DFT results

Calculations on a gallium dopant on a sulfur site (site 2 of 3) in monoclinic S3Zr [P21/m] (1 out of 36) with PET-OMat-S+D3(BJ) (machine-learned potential) yield a substitutional energy of 1.05 eV. Calculations on a neutral Cu vacancy in CsCuC2 [P42/mmc] (32-atom cell) with DFT (PBEsol) (remark: doubtful: the moment doesn't fit the electron count, so bands are partly filled on this k-mesh) yield a total spin magnetic moment of the cell of 0.888 μB and a largest on-site spin moment of 0.126 μB. With M05, we obtain for MgCdSe2 [P3m1] a calculated widest band gap in the vicinity of the Fermi level of 3.275 eV and a calculated energy of the lowest unoccupied state relative to the highest occupied state of 3.275 eV. With MS0, we obtain for a two-dimensional crystal of monoclinic Hf2S7Se3Zr3 [Cm] (2-layer stack) an electron affinity of 5.11 eV. Calculations on Cd substituting for In (site 5 of 6) in Au5In6Sb4 [P1] (1 in 12) with DFT (r2SCAN) yield a substitutional energy of -0.04 eV. With hybrid DFT (HSE06), we obtain for trigonal AlVW [P3m1] a calculated electronic band gap of 0.00 eV. Calculations on a neutral nitrogen vacancy defect (site 1 of 2) in trigonal N4Y3Zr2 [P-3m1] (36-atom host supercell) with DFT (r2SCAN) yield a density of electronic states g(E) within roughly 0.4 eV on either side of the Fermi level of 0.421 states/eV per atom. Calculations on a neutral chromium antisite on the titanium site (site 2 of 2) in monoclinic CrN6Ti4V [C2/m] (24-atom host supercell) with hybrid DFT (HSE06) yield a density of electronic states g(E) within roughly 0.4 eV on either side of the Fermi level of 0.232 states/eV per atom, a spin polarization near EF of -21.15 %, a total spin magnetic moment of the cell of 10.34 μB and a largest on-site spin moment of 2.539 μB. Calculations on the (110) face of cubic BaPo [Fm-3m] (slab thickness = 7.5 Å) with r²SCAN+D4+SOC yield an ionisation energy of 3.21 eV. Calculations on a neutral cadmium antisite on the tellurium site (site 6 of 6) in monoclinic Cd8SSeTe6 [Cm] (32-atom host supercell) with hybrid DFT (HSE06) yield a calculated widest band gap in the vicinity of the Fermi level of 0.243 eV and a calculated energy of the lowest unoccupied state relative to the highest occupied state of 0.243 eV. Experiment gives undoped O2Si (phase not stated) a band gap of 9.0 eV (300 K). With hybrid DFT (HSE06), we obtain for an iron dopant on a silicon site (site 2 of 2) in orthorhombic O2Si [P212121] (1 out of 8) (remark: doubtful) a calculated widest band gap in the vicinity of the Fermi level of 2.251 eV. With DSH, we obtain for orthorhombic GaIn2P3 [Pmm2] a calculated widest band gap in the vicinity of the Fermi level of 1.632 eV and a calculated energy of the lowest unoccupied state relative to the highest occupied state of 1.632 eV. Calculations on rhombohedral BeCd3S2Te2 [R3m] with hybrid DFT (HSE06) yield a calculated smallest valence-to-conduction band gap at the same k-point of 0.993 eV. With optPBE-vdW, we obtain for the (110) face of cubic AlFeIrNb [F-43m] (slab thickness = 6.4 Å) (remark: doubtful) a magnetic moment of 0.17 μB per atom. Calculations on the (010) surface of Y6Sb5Se [C2/m] (19.2 Å film) with r²SCAN+SOC yield a work function of 3.85 eV. With hybrid DFT (HSE06), we obtain for monoclinic KSTl [P21/m] a calculated widest band gap in the vicinity of the Fermi level of 2.210 eV and a calculated energy of the lowest unoccupied state relative to the highest occupied state of 2.210 eV.